{"formula": "a-AlN", "case": "reaction Al-N + HCl → Al-Cl + H-N of one molecule with one Al-N bond, at one 1.9 Å bond picked as typical, with the attacked Al bonded to 4 N, and the leaving N to 4 Al at angles of 112°, 116° and 121° to the bond, before the molecule comes", "xc": "r2SCAN+rVV10", "remark": "a learned potential made the glass", "net atomic charge on the attacked Al (Bader) [e]": 2.41, "leaving N Bader charge [e]": -2.40}
{"formula": "amorphous InGaZnO4 quenched at 3 K/ps", "case": "Ga atom (bonded to 4 O; 3.47 Å from the defect) at an O vacancy holding one H (charge -1; as H on metal; the missing O was bonded to 2 In and 1 Ga; nearest metals Ga at 1.5 Å, In at 1.8 Å, In at 2.3 Å, Zn at 3.1 Å and Zn at 3.2 Å)", "xc": "r2SCAN", "remark": "not checked against measurements; a learned potential made the glass; it may ionize in a larger cell; metals trap two of the electrons, and in HSE06 such forms are almost never as stable as charge +1; without the cell's charged background, about 0.2 eV higher per unit of positive charge; with the core hole its sign may differ", "initial-state Ga 1s core-level binding energy shift relative to the Ga average in the defect-free film [eV]": -0.52, "initial-state contribution to the Ga 1s binding energy shift, referenced to the same atom with no defect present [eV]": -0.01}